Simulation summary

| crystal | system | theory | remark | result |
|---|---|---|---|---|
| diffusion of Ru along the coincidence interface between Rh(111) and Ti-terminated TiN(111) | matched at 16:13 surface cells, rotated by 13.9°, TiN strained by -0.4% and -0.4% | RPBE | the same calculation in r2SCAN missed its lab check; an idealized interface; metastable, as the host can rebuild around the defect | migration barrier of the pair of substitutional Ru and a vacancy on Rh sites (along [-101]) 2.04 eV; migration barrier of the pair of substitutional Ru and a vacancy on Rh sites (along [1-21]) 2.04 eV |
| bare (0001) face of Ru | one impact of a neutral 25 eV Ar atom, incident along the normal, on a line that passes 0.77 Å from Ru at the top and 1.30 Å from Ru 2.0 Å below the top, slab at 0 K, at the moment of the greatest force on the projectile | r²SCAN | not checked against measurements; one trajectory, not a mean | potential energy (relative to the slab at rest and the projectile far away) 15.62 eV |